{"compound": "TaRuPd2", "space_group": "P4/mmm, tetragonal", "system": "substitutional hafnium impurity at the tantalum site, 1-in-8 replacement", "method": "WC", "remark": "doubtful: it includes the strain energy of another functional's geometry", "substitutional energy [eV]": -0.93}
{"compound": "CaRhSb2", "space_group": "R3m, rhombohedral", "method": "PET-OMat-S (machine-learned potential)", "bulk modulus [GPa]": 64}
{"compound": "La2Ni4P3", "space_group": "I-4m2, tetragonal", "method": "HSE", "density of states N(E) averaged over approximately E_F ± 0.4 eV [states/eV per atom]": 0.199}
{"compound": "Zr2PtS6", "space_group": "P-3m1, trigonal", "system": "neutral platinum vacancy, 36-site supercell, all Δμ = 0 relative to the elemental phases", "method": "HSE06+D3(BJ)", "remark": "doubtful: it includes the strain energy of another functional's geometry", "defect formation energy [eV]": 4.31}
{"compound": "Co3Pd3HfGe4", "space_group": "Pm", "method": "GGA-PBEsol", "ΔH_f [eV atom⁻¹]": -0.43}
{"compound": "GaAl2As3", "space_group": "Pmn2_1, orthorhombic", "system": "(100)-oriented surface, 10.0 Å thick film", "method": "HISS", "calculated energy band gap [eV]": 1.67}
{"compound": "Mg3Cd2Zn2O7", "space_group": "Cm, monoclinic", "system": "neutral zinc vacancy (site 1 of 2), 42-site supercell, all Δμ = 0 relative to the elemental phases", "method": "r²SCAN", "defect formation energy [eV]": 6.54}
{"compound": "NiSn3", "space_group": "P63/m", "system": "(0001) surface, 7.9 Å film", "method": "LDA", "surface energy [J/m²]": 0.71}
{"compound": "IrPTe", "space_group": "Pca2_1, orthorhombic", "system": "(010)-oriented surface, 18.2 Å thick film", "method": "HSE", "calculated minimum direct energy gap [eV]": 1.414}
{"compound": "Au2Sb", "space_group": "P6_3/mmc, hexagonal", "system": "(11-20)-oriented surface, 8.3 Å thick film", "method": "r2SCAN+SOC", "remark": "doubtful", "density of states N(E) averaged over approximately E_F ± 0.2 eV [states/eV per atom]": 0.470}
{"compound": "MgY2Au", "space_group": "P4/mmm, tetragonal", "system": "(110)-oriented surface, 12.9 Å thick film", "method": "r²SCAN", "surface energy [J/m²]": 1.07}
{"compound": "BaScIrO6", "space_group": "P312", "system": "(11-20) surface, 10.6 Å film", "method": "r²SCAN", "average nearest-neighbor distance ⟨d_NN⟩ [Å]": 1.980, "slab thickness between the outermost nuclei [Å]": 10.97, "minimum nearest-neighbour distance [Å]": 1.686}
{"compound": "MgAl2Se4", "space_group": "P-42m, tetragonal", "system": "substitutional indium impurity at the aluminum site, 1-in-8 replacement", "method": "optB88-vdW", "remark": "doubtful: it includes the strain energy of another functional's geometry", "substitutional energy [eV]": 1.10}
{"compound": "FeRh2Ge", "space_group": "I4/mmm, tetragonal", "system": "(100)-oriented surface, 4.0 Å thick film", "method": "PBEsol+DMFT", "calculated energy band gap [eV]": 0.00}
{"compound": "HfZrO", "space_group": "P3m1, trigonal", "system": "(11-20)-oriented surface, 4.8 Å thick film", "method": "WC", "electron work function [eV]": 2.62}
{"compound": "BaCu2GaS4", "space_group": "I-42m", "method": "r2SCAN+D3(BJ)-ATM+SOC", "density of states N(E) averaged over approximately E_F ± 0.2 eV [states/eV per atom]": 0.481}